DFT results

At the DFT-PBEsol level, TiTaRuCo₅ (Pmm2) ((100) biaxial strain, ε = -1%) shows a DOS within ~0.2 eV of EF of 1.165 states/eV per atom, an energy relative to the unstrained structure of 3.070 meV per atom and an average in-plane normal stress (+ tensile, − compressive) of -3.883 GPa.
At the DFT (LDA) level, RuNi₂Al (Fm3̄m) (at the lattice parameters of MnNi₂Al) shows a DOS within ~0.2 eV of EF of 1.441 states/eV per atom, a Fermi-surface average of vF of 1.433 10⁵ m/s, a DOS spin polarization near EF of -34.95 % and a max. atomic spin moment ms of 0.448 Bohr magnetons.